Crystal & Case & Functional & Remark & Result \\
\hline
amorphous In-Ga-Zn oxide (In:Ga:Zn = 2:2:1) & Ga atom (bonded to 4 O; 2.27 Å from the defect) at interstitial H (charge +1; as a hydroxyl; nearest metals Ga at 2.3 Å, Ga at 2.3 Å, Zn at 2.4 Å, Zn at 2.5 Å and In at 2.6 Å) & r2SCAN & not checked against measurements; a learned potential made the glass; includes a lasting rearrangement of the glass; without the cell's charged background, about 0.2 eV higher per unit of positive charge; with the core hole its sign may differ & Ga 1s BE shift (initial state only) vs. mean Ga BE of the defect-free film 0.34 eV; Ga 1s binding energy shift in the initial-state approximation, relative to the same atom without the defect 0.10 eV \\
the gas-phase dissociation PO2I → PO2 + I & - & PBE0-D3(BJ)//ωB97X-D3(BJ) & not checked against measurements & BDE at 0 K 2.24 eV \\
amorphous SiO2 with 4.1×10¹⁴ OH/cm² & tris(acetylacetonato)ruthenium adsorbed on a full inhibitor layer of acetic acid (bound by AcOH + OH* → C2H3O2* + H2O; 3.4 per nm²), less one molecule per cell,, 1.45 nm² cell & transition-state theory on optB88-vdW//r²SCAN+rVV10 & not checked against measurements; crowded by its periodic images; one patch of a glass that a learned potential made; the slab has a lower form; with estimated vibrations & Arrhenius E_des for intact molecular desorption at 250 °C 1.50 eV; log10 of the molecular desorption rate constant in s⁻¹ at 150 °C 1.4; log10 of the molecular desorption rate constant in s⁻¹ at 250 °C 4.9; log10 of the molecular desorption rate constant in s⁻¹ at 350 °C 7.1 \\
clean Si(001)-(2×1) terraces separated by rebonded SB steps & reaction PH3(g) → PH2* + H* (dissociative adsorption) at the two atoms of the upper terrace's last dimer (bare Si and bare Si), 4.73 nm² cell & HSE06-D3(BJ)//r²SCAN+rVV10 & r2SCAN+rVV10 missed its lab check on barriers; a bare dimer is flat rather than buckled in some state; the steps were kept buckled, though a level form with spins is lower in some methods & activation energy with respect to the adsorbed reactant 0.87 eV; energy of the transition state above the separated reactants -0.54 eV \\